Compound	Case	Method	Remark	Result
CH$_{2}$C(O)O on Co(0001)	-	rev-vdW-DF2	-	shortest bond from adsorbate C to surface Co 2.04 Å; shortest bond from adsorbate O to surface Co 2.01 Å; longest C-H bond length within the adsorbate 1.11 Å; C-C bond length within the adsorbate 1.46 Å; longest C-O bond length within the adsorbate 1.35 Å
star-C4 adsorbed on Co/Si-terminated CoSi(100)	star-C4: three bare carbon atoms around a fourth	rev-vdW-DF2	-	shortest bond from adsorbate C to surface Co 1.82 Å; shortest bond from adsorbate C to surface Si 1.81 Å; longest C-C bond length within the adsorbate 1.48 Å
acac adsorbed on Al/Co-terminated CoAl(110)	acac: acetylacetonate	rev-vdW-DF2	-	shortest bond from adsorbate C to surface Co 1.99 Å; shortest bond from adsorbate O to surface Al 1.91 Å; shortest bond from adsorbate O to surface Co 2.04 Å; shortest bond from adsorbate C to surface Al 2.32 Å; longest C-C bond length within the adsorbate 1.51 Å; longest C-O bond length within the adsorbate 1.41 Å
AlMe3 adsorbed on bare CoSi2(111), ending in a Si-Co-Si trilayer	undissociated, 0.91 molecules/nm²	rev-vdW-DF2	at best metastable, as a reacted form is lower in r2SCAN+rVV10	shortest bond from adsorbate C to surface Co 2.16 Å